{"formula": "YCo2ScO6", "sg": "P31m", "xc": "HSE", "calculated E_gap [eV]": 1.8}